Simulation summary

Formula  System  Functional  Remark  C 1s core-level shift with respect to C bound to H, 2 C and Mg in gas-phase magnesocene [eV]
dried amorphous SiO2 surface with strained, exposed Si and a free OH density of 1.4 nm⁻²  C atom (in C5H5; bonded to H and 2 C, and to Si of the surface) of reacted MgCp2 (split into C5H5Mg (on O) and C5H5 (on Si)), coverage 0.69 per nm²  HSE06 ΔSCF on r2SCAN+rVV10 geometries  not checked against measurements; one small patch, and a learned potential made the glass; the surface is metastable, as it has a lower form; other products may be lower  0.38